First-principles data

Formula	Symmetry	System	Method	Remark	Result
Mo₃Ir	Pm3̄n	Ir-site Pt (Pt_Ir), x_Pt = 25%	r2SCAN	-	unit-cell parameter a 4.978 Å; ⟨d⟩ from the doped site to its 12 NNs 2.792 Å; change in average atomic volume 0.240 %
ordered InP₀.₅Sb₀.₅(112̄0) slab	P3m1	film thickness 8.7 Å	PET-OMat-S (machine-learned potential)	-	surface formation energy 0.3 J m⁻²
InS	P6₃/mmc	two-dimensional (2D) nanosheet, layer number N = 1	PBE+D3(BJ)	-	electron affinity 4.6 eV
B2 TiZn(110) slab	Pm3̄m	film thickness 8.8 Å	PBEsol	-	mean NN distance 2.691 Å; separation of the film's two opposite outermost atomic planes 7.039 Å; minimum nearest-neighbour distance 2.675 Å
CdTeMoO6	P-421m	sheet, 2 layers	r²SCAN+D3(BJ)	-	ionisation energy 8.3 eV
InGaSeTe	-	neutral Se-on-Te antisite in a sheet, 36-atom cell	PBEsol	doubtful	electron affinity 4.5 eV
PtAgCuZn	Pmm2	(110) surface, 4.5 Å film	optB86b-vdW	doubtful: the k-mesh, or the interpolation on it, may be too coarse	WF 5.0 eV
Mo3InSe3	P63/m	Cr substituting for Mo, 1 in 12	PBE	-	unit-cell parameter a 9.092 Å; cell parameter along the c axis 4.488 Å; ⟨d⟩ from the doped site to its 10 NNs 2.628 Å; change in average atomic volume -0.949 %
LaY3O6	P3m1	(11-20) surface, 7.4 Å film	r2SCAN	-	electron affinity 1.1 eV
WGeSi(100) slab	I4mm	film thickness 6.5 Å	r2SCAN	-	N(E) within ~0.2 eV of E_F 0.702 states/eV per atom
HfVO₄	Pmn2₁	-	PBE	-	largest on-site spin moment 0.785 Bohr magnetons
Lu₂GeSiO₇	Cm	-	WC	doubtful: it includes the strain energy of another functional's geometry	formation energy -3.0 eV per atom
zincblende BAs(110) slab	-	film thickness 16.9 Å	PBE	-	electron affinity 4.8 eV
RhPb2	I4/mcm	(101) surface, 11.0 Å film	r²SCAN+rVV10	doubtful: it includes the strain energy of another functional's geometry	surface formation energy 0.8 J m⁻²
PdNi(112̄0) slab	R3̄m	film thickness 8.1 Å	PBEsol	doubtful: it includes the strain energy of another functional's geometry	surface formation energy 2.0 J m⁻²
Ag₃Cu₃Sn₂	Pmm2	-	PBE	-	N(E) within ~0.4 eV of E_F 0.277 states/eV per atom
HfSiO4	P21/c	(001) surface, 5.0 Å film	PBEsol	-	ionisation energy 6.1 eV
Ti₂PbBiO₆	R3	two-dimensional (2D) nanosheet, thickness of 2 layers	rVV10	-	mean NN distance 2.021 Å; thickness excluding van der Waals radii 10.82 Å; average layer spacing d_avg 6.369 Å
Ti3CoNi2GeSi2	Pm	-	MACE-MPA-0 (machine-learned potential)	-	average volume per atom 13 Å3/atom
LaAlSe₃	R3c	-	PBE	-	m_e* 0.70 m0
LaAgO2	P63/mmc	-	MACE-MPA-0+D3(BJ) (machine-learned potential)	-	average volume per atom 20 Å3/atom
K₄SnTe₄	P4̄3m	-	PBEsol	-	unit-cell parameter a 7.138 Å
α-SnO	P4/nmm	sheet, 1 layer	PBE+D3	-	formation energy -1.1 eV per atom
ScBiGa2O6	R3	-	PBEsol	-	average volume per atom 11 Å3/atom